## LaCeCuO4 (P3m1), temperature: 300, grain: 50
DFT-HSE06 results
c-axis κl at T = 300 K obtained by solving the BTE at the HSE06 level: 5.10 W/(m K)
fraction of bulk lattice thermal conductivity retained at a grain size of 50 nm at 300 K (HSE06): 54 %